{"compound": "InGaAl2P4", "space_group": "P3m1", "system": "(11-20) surface, 3.9 Å film", "method": "HSE06@PBE", "IP [eV]": 6.31}
{"compound": "rhombohedral Bi2Se3", "space_group": "R-3m", "system": "sheet, 2 layers", "method": "LDA", "electron affinity (EA) [eV]": 5.43}